| compound | system | theory | remark | quadrupole interaction constant C_Q of the ⁷¹Ga nucleus [MHz] |
|---|---|---|---|---|
| InGaZnO4 in the amorphous phase | Ga atom (bonded to 5 O; to 6 O without the defect; 2.32 Å from the defect) at an O vacancy holding one H (charge +1; as H on metal; the missing O was bonded to 1 In and 3 Ga; nearest metals Ga at 2.0 Å, Ga at 2.3 Å, Ga at 2.4 Å, In at 2.5 Å and Ga at 3.7 Å) | LAK on r²SCAN geometries | such values missed their lab check; a learned potential made the glass | 16.7 |